When WTi2VC4 in R3m is calculated with PET-OMAD-S (machine-learned potential) (remark: without LO-TO splitting), the highest zone-center phonon frequency is 715 cm⁻¹.
When YPtAg2 (100) in I4/mmm (thickness t = 8.0 Å) is calculated with HSE06 (remark: doubtful: it includes the strain energy of another functional's geometry), the surface energy is 1.4 J/m².
When an ultrathin sheet of RhSbSe4 in C2/m (2 layers thick) is calculated with HISS+SOC, the ionization potential is 6.4 eV.
We ran r2SCAN+rVV10 on InSb2 in P6/mmm and found that its density of states within about 0.4 eV of the Fermi level is 0.497 states/eV per atom.
When Ca2Rh3P in R-3m is calculated with HISS, the density of states within about 0.4 eV of the Fermi level is 0.330 states/eV per atom.
We ran PBEsol on the (110) surface of MgGa in Cmcm (11.0 Å film) (remark: doubtful) and found that its density of states within about 0.2 eV of the Fermi level is 0.305 states/eV per atom.
When Pt3Cu2Al3 in P4mm is calculated with r2SCAN, the lattice constant a is 3.942 Å and the lattice constant c is 7.351 Å.
We ran MACE-MPA-0 (machine-learned potential) on TiNiGe2 in P4/nmm and found that its volume is 15 Å³ per atom.
We ran HSE06 on the point defect V(S)^0 (next to 3 Zr) in ZrMoS2Te2 in P3m1 (24-site supercell, all Δμ = 0 relative to the elemental phases) (remark: doubtful: it includes the strain energy of another functional's geometry) and found that its formation energy is 3.1 eV.
We ran HSE06 on ZnSeF in C2 and found that its volume is 23 Å³ per atom.
We ran PBEsol on Ir substituting for Sn in α-SnS in Pnma (1 in 16) (remark: doubtful: the moment doesn't fit the electron count, so bands are partly filled on this k-mesh) and found that its net spin moment of the cell is 0.525 μB and its largest spin moment on one atom is 0.131 μB.
We ran optPBE-vdW on the point defect Si(Mn)^0 (site 3 of 3) in Mn4Fe2GeSi in P-4m2 (periodic cell with 32 atoms) (remark: doubtful) and found that its density of states within about 0.4 eV of the Fermi level is 0.762 states/eV per atom, its spin polarisation near the Fermi level is 57.38 %, its net spin moment of the cell is 18.99 μB and its largest spin moment on one atom is 2.728 μB.
We ran PBEsol on SrMn2Si2 in Fmmm and found that its longitudinal speed of sound in a polycrystal is 5.677 km/s, its transverse speed of sound in a polycrystal is 3.480 km/s and its elastic Debye temperature is 445.0 K.
We ran SevenNet-l3i5 (machine-learned potential) on the point defect V(Co)^0 in Y3CoNi2 in P4/mmm (24-site supercell, all Δμ = 0 relative to the elemental phases) and found that its formation energy is 0.3 eV.
We ran PBEsol on CrPdAu2 in P4/mmm and found that its lattice constant a is 3.966 Å and its lattice constant c is 3.971 Å.
We ran r2SCAN on the (100) surface of Hf2IrSi2 in Immm (5.6 Å film) and found that its work function is 4.4 eV.
We ran r2SCAN on the point defect N(O) in cubic CuRh2O4 (substitution level 1/16) (remark: doubtful: the cells may differ in a second way, such as a distortion that only some of them made, so their differences needn't come from the stated change) and found that its density of states within about 0.4 eV of the Fermi level is 0.636 states/eV per atom, its spin polarisation near the Fermi level is -27.29 % and its largest spin moment on one atom is 0.434 μB.
We ran r2SCAN on Si substituting for As in BaAg4As2 in P42/mnm (1 in 8) and found that its density of states within about 0.4 eV of the Fermi level is 0.244 states/eV per atom.
When MgB2GeO6 in R-3 is calculated with PBEsol, the shear modulus (Hill average) is 98.19 GPa, the Young's modulus (Hill average) is 244.0 GPa, the elastic constant C11 is 387.9 GPa and the elastic constant C12 is 108.7 GPa.
We ran PBEsol on Pt2Cu2Al in R-3m and found that its density of states within about 0.4 eV of the Fermi level is 0.583 states/eV per atom.
We ran HSE06+D3 on the point defect Te(I) in BeZnI4 in C2 (substitution level 1/24) and found that its lattice constant a is 6.157 Å, its lattice constant b is 6.415 Å, its lattice constant c is 11.70 Å, its mean distance from the doped site to its 2 nearest neighbours is 2.519 Å and its change in volume per atom is -0.979 %.
When the point defect V(Au)^0 (4-fold site) in Ba2MgAu3Zn4 in P-4m2 (30-site supercell, all Δμ = 0 relative to the elemental phases) is calculated with HSE06 (remark: doubtful: it includes the strain energy of another functional's geometry), the formation energy is 1.7 eV.
When the point defect Mo(Cr) in La2Cr2C3 in C2/m (substitution level 1/8) is calculated with r2SCAN, the lattice constant a is 10.45 Å, the lattice constant b is 3.592 Å, the lattice constant c is 5.929 Å, the mean distance from the doped site to its 4 nearest neighbours is 2.055 Å and the change in volume per atom is 1.437 %.
We ran r2SCAN+rVV10 on the point defect Pd(Rh) (11-fold site) in ZrRh5Si in P4/mmm (substitution level 1/20) (remark: doubtful: it includes the strain energy of another functional's geometry) and found that its substitution energy is -0.1 eV.
When the point defect O(i)^0 in Ba3Ti2SnO9 in P-3m1 (periodic cell with 30 atoms) is calculated with HLE17, the theoretical widest gap near the Fermi level is 2.552 eV and the theoretical gap between filled and empty levels is 2.552 eV.
When Ta2NiSi2 (100) in C2/m (thickness t = 8.3 Å) is calculated with r2SCAN, the mean distance to the nearest neighbour is 2.395 Å, the distance between the film's outermost nuclei is 7.588 Å and the shortest distance between two atoms is 2.232 Å.
When V2Ru2Ga in Cmcm is calculated with PBEsol, the density of states within about 0.2 eV of the Fermi level is 0.506 states/eV per atom, the shear modulus (Hill average) is 110.1 GPa, the Young's modulus (Hill average) is 287.2 GPa, the Poisson's ratio (Hill average) is 0.304, the longitudinal speed of sound in a polycrystal is 6.443 km/s and the transverse speed of sound in a polycrystal is 3.416 km/s.
When Sn2SiGeTe6 in P31m is calculated with HSE06 (remark: doubtful: it includes the strain energy of another functional's geometry), the energy of mixing from SnSiTe3 and SnGeTe3 in the P-31m structure is 0.609 meV/atom.
We ran PBEsol on the point defect V(Al)^0 (site 3 of 3) in Sr2MgAg3Al4 in P-4m2 (periodic cell with 30 atoms) and found that its mean outward shift of the defect site's first shell of neighbours is -0.112 Å and its largest shift of a host atom is 0.588 Å.
We ran mBEEF on the point defect As(Sn) (next to 1 Ge, 1 Si and 2 Sn) in SnGe2Si4 in P1 (substitution level 1/4) (remark: doubtful: it includes the strain energy of another functional's geometry) and found that its substitution energy is -0.1 eV.
We ran HISS on Fr2GeAs2 in Ibam and found that its theoretical smallest direct gap is 1.778 eV and its hole mass (harmonic mean over directions) is 0.918 m_e.
We ran PBEsol+DMFT on Ru2Co3NiAl6 in Pmmm and found that its largest lasting moment of a d shell in the paramagnet is 0.213 μB and its largest instantaneous moment of a d shell is 1.339 μB.